Simulation summary

monoclinic Zr4TeSSe6 (space group Pm) by HSE06+D3(BJ) (remark: doubtful: it includes the strain energy of another functional's geometry) => energy of mixing ΔE_mix (reference states: Zr2SSe3 and Zr2TeSe3, both in space group Pmn21) 0.998 meV per atom